* appearance of F⁺ from gaseous CoF₂(NH₂) under electron impact (co-products: CoF(NH₂) + 2 e⁻): ωB97M-V//ωB97X-D3(BJ) (remark: not checked against measurements) minimum energy thermochemically required for the reaction at 0 K 20.75 eV
* gas-phase dissociative ionization e⁻ + InMe2(nBu) → InMe2⁺ + nBu + 2 e⁻: r2SCAN-D4//ωB97X-D3(BJ) (remark: not checked against measurements) minimum energy thermochemically required for the reaction at 0 K 8.14 eV
* the gas-phase dissociative ionization e⁻ + SiMe(OEt)2 → SiMe(OEt)⁺ + OEt + 2 e⁻: r2SCAN-D4//ωB97X-D3(BJ) (remark: not checked against measurements; a structure keeps a stray imaginary mode) minimum energy thermochemically required for the reaction at 0 K 10.92 eV
* the gas-phase ion-pair formation e⁻ + SnF3Br → SnF2Br⁺ + F⁻ + e⁻: PBE0-D3(BJ)//ωB97X-D3(BJ) (remark: not checked against measurements) minimum energy thermochemically required for the reaction at 0 K 10.47 eV
* gas-phase dissociative electron attachment e⁻ + Hf(NMe2)3(NEtMe) → Hf(NMe2)3⁻ + NEtMe: PBE0-D3(BJ)//ωB97X-D3(BJ) (remark: not checked against measurements) minimum energy thermochemically required for the reaction at 0 K 3.85 eV
* gas-phase dissociative ionization e⁻ + SnH3Et → SnH3⁺ + C2H5 + 2 e⁻: r2SCAN-D4//ωB97X-D3(BJ) (remark: not checked against measurements) minimum energy thermochemically required for the reaction at 0 K 10.19 eV
* Ge⁺ production in the gas phase through e⁻ + GeN → Ge⁺ + N + 2e⁻, parent molecule: germanium mononitride: CCSD(T)//ωB97X-D3(BJ) (remark: not checked against measurements) minimum energy thermochemically required for the reaction at 0 K 11.23 eV
* gas-phase ion-pair formation e⁻ + AlMe(NH2)2 → AlMe(NH2)⁺ + NH2⁻ + e⁻: CCSD(T)//ωB97X-D3(BJ) (remark: not checked against measurements) minimum energy thermochemically required for the reaction at 0 K 10.32 eV
* the gas-phase dissociative ionization e⁻ + CH2FCF3 → CH2FCF2 + F⁺ + 2 e⁻, parent molecule: 1,1,1,2-tetrafluoroethane: CCSD(T)//ωB97X-D3(BJ) minimum energy thermochemically required for the reaction at 0 K 22.72 eV
* gas-phase ion-pair formation e⁻ + Rh(CO)(CNMe) → Rh(CNMe)⁻ + CO⁺ + e⁻, CNMe: methyl isocyanide: CCSD(T)//ωB97X-D3(BJ) (remark: not checked against measurements) minimum energy thermochemically required for the reaction at 0 K 14.76 eV
* polar dissociation of an isolated IrFCl₃ molecule to IrFCl₂⁺ and Cl⁻ by electron impact: ωB97M-V//ωB97X-D3(BJ) (remark: not checked against measurements; a ground state's spin is unsure) minimum energy thermochemically required for the reaction at 0 K 8.61 eV
* the gas-phase dissociative electron attachment e⁻ + CH2NMe2 → NMe2⁻ + CH2, parent molecule: dimethylaminomethyl radical: PBE0-D3(BJ)//ωB97X-D3(BJ) (remark: not checked against measurements) minimum energy thermochemically required for the reaction at 0 K 3.67 eV
* the gas-phase dissociative ionization e⁻ + Ni(O)H → NiO + H⁺ + 2 e⁻: r2SCAN-D4//ωB97X-D3(BJ) (remark: not checked against measurements; a ground state's spin is unsure) minimum energy thermochemically required for the reaction at 0 K 15.65 eV
* Br atom elimination from MoOBr₄ upon gas-phase electron capture to leave the MoOBr₃⁻ anion: CCSD(T)//ωB97X-D3(BJ) (remark: not checked against measurements; some of this molecule's thresholds have a large triples correction) minimum energy thermochemically required for the reaction at 0 K -1.87 eV
* the gas-phase dissociative electron attachment e⁻ + (CH2SiH3)2 → CH2SiH3⁻ + CH2SiH3, parent molecule: 1,4-disilabutane: r2SCAN-D4//ωB97X-D3(BJ) (remark: not checked against measurements) minimum energy thermochemically required for the reaction at 0 K 2.31 eV
* gas-phase dissociative ionization e⁻ + Hnacnac → CH3NHC(CH2)CHC(CH3)NCH3 + H⁺ + 2 e⁻, parent molecule: N,N'-dimethyl-2,4-pentanediimine (enamine): PBE0-D3(BJ)//ωB97X-D3(BJ) minimum energy thermochemically required for the reaction at 0 K 17.21 eV
* the gas-phase ion-pair formation e⁻ + MoH2Cl2 → MoH2Cl⁺ (rearranged) + Cl⁻ + e⁻: CCSD(T)//ωB97X-D3(BJ) (remark: not checked against measurements) minimum energy thermochemically required for the reaction at 0 K 8.50 eV
* gas-phase dissociative ionization e⁻ + AsH2Me → AsHMe + H⁺ + 2 e⁻: r2SCAN-D4//ωB97X-D3(BJ) (remark: not checked against measurements) minimum energy thermochemically required for the reaction at 0 K 16.61 eV
* e + RuF(CO)₃ → F + Ru(CO)₃+ + 2e (dissociative ionization, gas phase): B2GP-PLYP-D3(BJ)//ωB97X-D3(BJ) (remark: not checked against measurements) minimum energy thermochemically required for the reaction at 0 K 11.73 eV
* gas-phase dissociative electron attachment e⁻ + SiMe2(OMe) → SiMe2 + OCH3⁻: ωB97M-V//ωB97X-D3(BJ) (remark: not checked against measurements) minimum energy thermochemically required for the reaction at 0 K 2.13 eV
* gas-phase dissociative electron attachment e⁻ + GeMe(OMe)2 → Ge(OMe)2⁻ + CH3: ωB97M-V//ωB97X-D3(BJ) (remark: not checked against measurements) minimum energy thermochemically required for the reaction at 0 K 0.72 eV
* gas-phase dissociative electron attachment e⁻ + W(O)Me2 → WMe2 + O⁻: B2GP-PLYP-D3(BJ)//ωB97X-D3(BJ) (remark: not checked against measurements; a ground state's spin is unsure) minimum energy thermochemically required for the reaction at 0 K 6.49 eV
* gas-phase dissociative ionization e⁻ + Mg(OH)(OMe) → Mg(OMe)⁺ + OH + 2 e⁻: CCSD(T)//ωB97X-D3(BJ) (remark: not checked against measurements) minimum energy thermochemically required for the reaction at 0 K 12.04 eV
* polar dissociation of an isolated ZrOF molecule to ZrO⁺ and F⁻ by electron impact: ωB97M-V//ωB97X-D3(BJ) (remark: not checked against measurements) minimum energy thermochemically required for the reaction at 0 K 9.62 eV